Calculated properties

formula  symmetry  system  method  computed band gap [eV]  measured
trigonal LiNbO3  -  3 GPa  BLYP  3.51  LiNbO3 (trigonal, R3c) at ambient pressure: band gap 4.0 eV
anticotunnite Li2O  -  +0.8% uniaxial deformation along [100]  LDA  5.87  unstrained Li2O (Fm-3m): band gap 8.0 eV (single crystal)
Mo2SSeTe2  R3m  -2.4% biaxial strain in the (0001) plane  LDA  0.41  -
tetragonal HfGeP  P4/nmm  -  HISS  0.00  -